DFT results

BaY2O4 (barium yttrium oxide) (Pnma) by r2SCAN meta-GGA => net moment 0.00 μB/atom